DFT results

According to DFT-r2SCAN, PdAuZnAl intermetallic in #216 has a unscreened plasma energy of free electrons of 8.70 eV, a lowest plasmon of 2.31 eV, a width of clear window above plasmon of 0.00 eV, a plasmonic quality −ε1/ε2 at 633 nm of 7.2, a sunlight absorbed by an opaque piece of 21 % and a daylight through a 10 nm film of 72 %.
According to DFT-r2SCAN, BaPdPt₂In₄ intermetallic in #166 has a unscreened plasma energy of free electrons of 4.71 eV, a least unscreened plasma energy over polarisations of 2.27 eV, a lowest plasmon of 11.19 eV, a plasmonic quality −ε1/ε2 at 633 nm of 0.85, a sunlight absorbed by an opaque piece of 37 % and a daylight through a 10 nm film of 46 %.
At the DFT-r2SCAN level, V₁₂P₇ (vanadium phosphide) in #174 shows a unscreened plasma energy of free electrons of 1.37 eV, a least unscreened plasma energy over polarisations of 1.14 eV, a lowest plasmon of 22.02 eV, a plasmonic quality −ε1/ε2 at 633 nm of 0.12, a sunlight absorbed by an opaque piece of 38 % and a daylight through a 10 nm film of 19 %.
According to DFT-r2SCAN, Pt4AgB in C2/c has a unscreened plasma energy of free electrons of 4.49 eV, a least unscreened plasma energy over polarisations of 4.02 eV, a lowest plasmon of 22.89 eV, a plasmonic quality −ε1/ε2 at 633 nm of 0.44, a sunlight absorbed by an opaque piece of 36 % and a daylight through a 10 nm film of 27 %.